- Ge2Si (C2, monoclinic): r2SCAN atomic volume 20.0 Å³/atom